{"formula": "Ti4ZnInN2", "sg": "P-6m2", "xc": "DFT (r2SCAN)", "atomic volume [Å³ per atom]": 14}
{"formula": "Y6PtP2Se3", "sg": "C2/m", "xc": "DFT (r2SCAN)", "atomic volume [Å³ per atom]": 24}